{"formula": "ZrSn3S6Te2", "sg": "Cm, no. 8", "xc": "PET-OMAD-S (machine-learned potential)", "bulk modulus [GPa]": 34}
{"formula": "ordered Al0.625Ga0.375N", "sg": "P-4, no. 81", "case": "-3.6% (100) biaxial strain", "xc": "DFT (r2SCAN)", "calculated smallest direct gap [eV]": 3.763}